Calculated properties

Compound	Space group	Method	Result
Rb₃HgMn₂Cl₉	P3̄m1	r2SCAN+U+rVV10	nearest-neighbour Mn–Cl distance 2.51 Å; nearest-neighbour Hg–Cl distance 2.63 Å; nearest-neighbour Rb–Cl distance 3.59 Å
CeOs₂B₂	Fddd	r2SCAN	average Bader charge of Ce 1.61 e; average Bader charge of Os -0.56 e; average Bader charge of B -0.24 e